First-principles data

UPtSn (F4̄3m, no. 216) | r2SCAN meta-GGA | unscreened plasma frequency 0.59 eV | Fermi velocity v_F (rms) 1.19 ×10⁵ m/s | bulk resistivity × electron mean free path 246 ×10⁻¹⁶ Ω m²
Tl2GaPaF8 (I-4m2) | HSE06 hybrid DFT | calculated energy band gap 4.33 eV
C₇H₁₃NO₂S₂ (P2₁, no. 4) | r2SCAN+rVV10 | rigidity modulus 8.5 GPa | Young's modulus 21.3 GPa | Poisson's ratio 0.25 | mass per unit volume 1.57 g cm⁻³ | hydrostatic bulk modulus 14.1 GPa | A_U 1.2
BaCd₂ (Imma, no. 74) | r2SCAN meta-GGA | free-carrier plasma energy without interband screening 2.99 eV | smallest eigenvalue of the unscreened plasma frequency tensor 2.63 eV | position of the lowest plasmon resonance 7.69 eV | Q_LSP (−ε′/ε″) at 633 nm 0.40 | solar absorptivity of the opaque material 38 % | fraction of daylight transmitted by a 10-nm-thick film 31 %